{"compound": "trigonal CuF6LiNa", "space_group": "P-31m, no. 162", "method": "GGA-PBEsol", "formation enthalpy [eV/atom]": -1.7}